Simulation summary

compound, symmetry, system, functional, remark, result
bixbyite indium sesquioxide, -, "complex of nitrogen substituting for oxygen and aluminum substituting for indium, charge +2, spin 1/2, on the In site with 6 O at a mean 2.19 Å, about C1 symmetry, nucleus: O with 1 Al at 1.96 Å and 3 In at 2.17 to 2.22 Å, 2.82 Å from the atom with the most spin", r2SCAN on HSE06 geometries, -, quadrupole coupling eQVzz/h of ¹⁷O -1.13 MHz; net spin on the atom (in its Voronoi cell) 0.025 electrons
bare Cu₂O(111) surface, -, "C atom (in C4H10AlO; bonded to 3 H and C, and to Cu of the surface) of reacted AlMe2(OiPr) (split into C4H10AlO (on Cu and O) and CH3 (on O)), adsorbate coverage of 0.81 per nm²", PBEsol ΔSCF on r2SCAN+rVV10 geometries, "its lab check passed, but had no case like this; another termination may be more stable; the surface is metastable, as it has a lower form; includes a rearrangement of the slab; other products may be lower", "core-level C 1s binding energy (from the vacuum level of the adsorbate-free surface, calibrated to one measured line) 290.28 eV"
Rh(111) (clean surface), -, "ordered monolayer of the phosphonic acid C6H7O3P (R-PO(OH)2 → RPO3H* + ½ H2, R = phenyl), Γ = 3.22 molecules nm⁻², 1/cell", BEEF-vdW on rev-vdW-DF2 geometries, this kind of calculation missed its lab check; such changes were mostly too negative, change in work function on coating -1.43 eV
O on N's site near the interface of Al2O3 on GaN(0001), -, "6.1 Å into the GaN from interface 2, the N face, (000-1), of GaN against Al2O3, at a site bonded to 4 Ga, Fermi level at the VBM of GaN, against O2 molecules and N2 molecules", r²SCAN, one site in one model; not checked against measurements, formation energy (charge +1) -3.56 eV
O3 adsorbed on Ru(10-15) precovered with 1.8 acac per nm², -, "1.69 nm² cell, acac: acetylacetonate", RPBE//rev-vdW-DF2, "the same calculation in rev-vdW-DF2 missed its lab check on clean surfaces; the program warned about an electronic state; includes a transfer of charge that depends on the cell, and is probably overstated; an adsorbed state may be short-lived; only a state on top of the layer, and a chemisorbed one may have been missed; it may split as it lands", adsorption energy (negative if bound) -0.51 eV
bare MgO(100) surface, -, "ordered monolayer of the sulfonic acid C6H6O3S (R-SO3H → RSO3* + H*, R = phenyl, H* on a surface anion), Γ = 4.55 molecules nm⁻², 2/cell", rev-vdW-DF2, -, mean number of bonds to the surface 2.5 per molecule; mean bond length from the molecule's O to the surface's Mg 2.19 Å
an extra Au atom in amorphous La2O3, -, mean over cells' lowest sites, DD-PBE0 on r2SCAN geometries, "not checked against measurements; a learned potential made the glass; a charge between them is left out, as it didn't stay on the guest", transition level above valence band (+3/+1) 1.53 eV
splitting of surface-bound Si₂Cl₆ into adsorbed SiCl₂SiCl₃ and one chlorine adatom on the silicon-terminated (10-12) face of TaSi₂ precovered with 6.5 bromine atoms per square nanometer, -, 1.53 nm² surface supercell, RPBE//rev-vdW-DF2, "the barrier may be too high, as the path starts above the reactants' lowest state; the layer rearranges into a higher form than its reference, and a lower one may exist; DFT didn't follow the whole path; the reactant is unbound in this method, so this means little", activation barrier from the adsorbed reactant 3.39 eV
amorphous In-Ga oxide (In:Ga = 3:1), -, "O atom (neighbours Ga at 1.82 Å (which has 4 O), Ga at 1.84 Å (5 O), In at 2.14 Å (6 O)), defect-free, quenched sample 7", r²SCAN, not checked against measurements; a learned potential made the glass, initial-state O 1s binding-energy shift (relative to its element's mean in the defect-free film) -0.26 eV
subsurface interstitial H under the Al-terminated γ-TiAl(110) surface, -, "indices of the four-atom cell, the most weakly bound atom of an adsorbed layer of 10.2 H atoms/nm² (7 per cell), with the others left on the surface, most stable site 2.15 to 5 Å deep", rev-vdW-DF2, -, vibrational frequency of H in the fixed host (lowest of three modes) 272 cm⁻¹; vibrational frequency of H in the fixed host (middle of three modes) 1110 cm⁻¹; vibrational frequency of H in the fixed host (highest of three modes) 1123 cm⁻¹
amorphous oxide of In and Ga in the atomic ratio 1:1, -, "O atom (bonded to 3 In; 2.38 Å from the defect) at interstitial H (charge +1; as a hydroxyl; nearest metals In at 2.5 Å, Ga at 2.7 Å, In at 2.7 Å, In at 2.8 Å and Ga at 2.9 Å)", LAK on r2SCAN geometries, such values missed their lab check; a learned potential made the glass, quadrupole coupling C_Q of ¹⁷O 3.81 MHz
quartz (silicon dioxide), P3₂21, "rhenium substituting for silicon, charge +1, spin 1, about C2 symmetry, nucleus: Re with 4 O at 1.82 to 1.83 Å, part of the defect and with the most spin", HSE06, "transition-metal guests' couplings missed their lab check; the orbital term is left out, and may be large", axial ¹⁸⁷Re hyperfine coupling b (A∥ = a + 2b) -33.9 MHz
aqueous cleavage of the Ge-Ge bond of GeH3-GeH3 (a cluster model of germanium) by water (helped by H3PO4), -, "microsolvated by 3 additional H2O, c(etchant) = 1 mol/L, direct path without an adduct", LC-ωPBE-D3(BJ)/SMD//B3LYP-D4, this method missed its lab check; ωB97M-V's barriers for Ge and SiGe are far above those from measured etch rates, "Gibbs energy barrier at 25 °C (largest rise from the reactants or any minimum reached first) 187.6 kJ/mol; log10 of the Eyring rate per bond in s⁻¹ (25 °C, 1 mol/L of etchant) -20.1"
Cl_O-doped α-Ga₂O₃ (R-3c) at 2.08% O-site occupancy (1.3×10^21 cm^-3), -, "periodic dopants in charge state q = 0, undoped lattice parameters from r2SCAN, w/o SOC", LAK on r2SCAN geometries, not checked against measurements, shift of the valence band edge on doping (aligned at the host's cores) -0.024 eV; spectral weight kept by the valence band edge 96 %; share of the valence band edge on Cl 1.5 %; shift of the conduction band edge on doping (aligned at the host's cores) 0.015 eV; spectral weight kept by the conduction band edge 98 %; share of the conduction band edge on Cl 0.9 %
disilicon dinitride oxide (Si₂N₂O), Cmc2₁, "complex of a nitrogen antisite on the oxygen site and fluorine substituting for oxygen, charge +1, spin 1/2, about Cs symmetry, nucleus: O with 2 Si at 1.62 to 1.63 Å, 5.18 Å from the atom with the most spin, mean of 2 alike", r2SCAN on HSE06 geometries, in a test radical the isotropic part was over 25% off the all-electron value, isotropic ¹⁷O hyperfine coupling a -2.82 MHz; axial ¹⁷O hyperfine coupling b (A∥ = a + 2b) -0.51 MHz
"the aqueous conversion of [Ga(C5H8NO2)(H2O)4]²⁺ (octahedral, singlet, ligand bound by 1 amine N and 1 carboxyl O) to [Ga(C5H9NO2)(OH)(H2O)4]²⁺ (octahedral, singlet, ligand bound by 1 carboxyl O, protonated at amine N)", -, "balanced by liquid water; ligand, in any protonation state: L-prolinate", LC-ωPBE-D3(BJ)/SMD//B3LYP-D4 with no outer waters, not checked against measurements, standard Gibbs energy change at 25 °C 8.7 kJ/mol
the reactant complex of the gas-phase oxidative addition NiCl2 + CH3CH2I → Ni(C2H5)Cl2I, -, triplet, PW6B95-D3(BJ)//ωB97X-D3(BJ), not checked against measurements, enthalpy at 298 K relative to the separated reactants -70.1 kJ/mol
a shorted capacitor of polar (Pca21) Hf0.5Zr0.5O2 (111) between Ir(111) electrodes, -, "6 cation planes thick, ordered alloy, fcc Ir strained to fit the film, abrupt single-domain model, polarization counted from cubic fluorite, with 1/2 O removed and 1/2 N added for each outermost cation at its top interface, polarized toward the top interface", RPBE on r2SCAN+rVV10 geometries, not checked against measurements; includes any change in the interface's reconstruction, "energy change from the stoichiometric interface (relative to O2 and N2 at 0 K, uncorrected) 2.62 eV per O replaced"
bare AlN(10-10) surface, -, "ordered monolayer of the phosphonic acid C12H11O3P (R-PO(OH)2 → RPO3H* + H*, R = biphenyl-4-yl, H* on a surface anion), Γ = 2.59 molecules nm⁻², 2/cell", rev-vdW-DF2, "this kind of calculation missed its lab check; protons moved, so the layer isn't quite the equation's product", "monolayer thickness (from the uncoated surface's top atom to the molecules', not counting H) 7.9 Å"
amorphous InGaZnO₄ slab bearing 6.9 OH per square nanometer of surface, -, "band of the W-O stretch of O bonded to Ga and W (mixed with the Ga-O stretch of O bonded to Ga and W; one mode per cell) at the reacting site before the step O-WF5* + H2O → O-WF4(OH)* + HF (earlier: WF6 binds at O-H and loses F as HF), 1.2 nm² supercell", GGA-PBEsol, "such values missed their lab check in r2SCAN+rVV10; one small patch, and a learned potential made the glass", harmonic wavenumber 851 cm-1
RuAl(110) with 4.0 F per nm² on the terrace, -, "etch step *RuF + *F → RuF2(g) (the Ru is an adatom, and takes F from the terrace), surface unit cell of 1.00 nm²", r2SCAN+rVV10, not checked against measurements; its electronic state is in doubt; r2SCAN+rVV10's magnetism here may be an artefact, "reaction energy (to the adsorbed products, before desorption) 1.03 eV"
interstitial hydrogen in amorphous indium hafnium oxide (In:Hf = 5:1), -, model 6 (155 atoms/cell), r²SCAN, "a learned potential made the glass; the activation energy is too high, to judge by measurements on In-Ga-Zn oxides", long-range migration barrier from the deepest site (charge +1) 1.54 eV
a bilayer of BiTeCl (Te-Bi-Cl from the bottom) on BiTeCl (Cl-Bi-Te from the bottom) with its upper layer shifted 5/12 of the cell's long diagonal from AcB BaC stacking, -, "sites lettered from the bottom, anions in capitals, AcB CbA is at 1/3", r2SCAN+rVV10, not checked against measurements, energy relative to AcB CbA stacking 9.45 meV per unit cell; interlayer spacing between the facing atomic planes 3.459 Å
perovskite BaTiO3 with 1 Sc for Ti and 1 interstitial H in 8 formula units, -, "lowest arrangement found, stress-free, space group P1", r2SCAN+rVV10, not checked against measurements, largest displacement of O from its ideal site 0.22 Å; mean bond length of H 0.973 Å; shortest bond of H 0.973 Å; effective coordination number of H 1
hydroxyl-terminated monoclinic HfO₂(-111) with 2.3 terminal and 2.3 bridged OH per nm², -, "band of the bend of OH bonded to two Hf (the 2nd highest in wavenumber of 5 such; one mode per cell) at the reacting site after the step O-H* + TiCl4 → O-TiCl3* + HCl, 1.3 nm² supercell", rev-vdW-DF2, such values missed their lab check in r2SCAN+rVV10; the product may have lower forms, harmonic wavenumber 1036 cm-1
osmium (Os), P6₃/mmc, "substrate-free layer, 0.65 nm thick, parallel to the (0001) plane, thickness: 3 atomic layers, top-side adsorbate: ordered N at 7.7 atoms/nm², temperature: 300 K, transport direction: [11-20]", PBEsol + non-self-consistent spin-orbit coupling on rescaled r2SCAN geometries, not checked against measurements, ballistic conductance per width 8.99 G₀/nm; ballistic conductance per cross-sectional area 1.08 ×10¹⁵ S/m²; ratio to the bulk's ballistic conductance per area 0.956; ratio to the bulk's conductivity (at the same constant relaxation time) 0.534; ratio to the clean film's ballistic conductance (along the same crystal direction) 0.741
monolayer MoS₂ with top-side S vacancies at one per 16 top S sites, -, "etch step COF2(g) → COF (near the surface, with no covalent bond to it) + F (on 3 Mo) (COF2 breaking its C-F bond), 1.40 nm² supercell", RPBE//r2SCAN+rVV10, not checked against measurements, adsorption energy before reaction (negative if bound) 0.13 eV; reaction energy (from the separated reactants to the product) 1.57 eV
4H-carborundum, -, "complex of chlorine substituting for carbon and arsenic substituting for silicon, on the hexagonal C and hexagonal Si sites, magnetic moment 0 μB in the +2 charge state and 1 μB in the +1 state, metastable configuration at charge +2", HISS, depends on the cell's size; such values missed their lab check, vertical emission energy if radiative (electron capture at charge +2) 0.66 eV; vertical photoionization energy (electron release from charge +1) 1.86 eV; vertical emission energy if radiative (hole capture at charge +1) 1.82 eV; vertical photoionization energy (hole release from charge +2) 3.02 eV
moly disilicide (MoSi₂), I4/mmm, silicon-site vacancy, r²SCAN, not checked against measurements, migration volume (along c) 4.5 Å³; Vineyard attempt frequency (along c) 6.1 THz; magnitude of the saddle's imaginary frequency (along c) 5.5 THz
noncentrosymmetric orthorhombic Pca2₁ polymorph of ZrO₂, -, "epitaxially strained to the (101) plane of the polar phase at -2% biaxial strain, in its own lowest-energy orientation", LDA, not checked against measurements, energy relative to the polar Pca21 film 0.0 meV per formula unit
hafnium orthosilicate (HfSiO₄), I4₁/amd, "complex of phosphorus substituting for silicon and lanthanum substituting for hafnium, charge -1, spin 1/2, about C1 symmetry, nucleus: Si with 4 O at 1.62 to 1.63 Å, 3.29 Å from the atom with the most spin", HSE06, this charge is never the stable one; the isotropic part lacks core polarization, principal ²⁹Si hyperfine value (smallest in size) 0.98 MHz; principal ²⁹Si hyperfine value (middle in size) 2.94 MHz; principal ²⁹Si hyperfine value (largest in size) 3.04 MHz
a Si vacancy near the interface of Al2O3 on Si(001), -, "3.0 Å into the Si from interface 2, the lower (001) face of Si against Al2O3, at a site bonded to 4 Si", HSE06, one site in one model; this method missed its lab check, isotropic Si-29 hyperfine coupling of the atom with the most spin (charge state +1) -299.8 MHz